DFT results

4Hb-TaS2 (space group #194) / r2SCAN+rVV10 / theoretical SOC-corrected band gap 0.00 eV
Hf3Rh2In3 (space group #189) / r²SCAN / theoretical SOC-corrected band gap 0.00 eV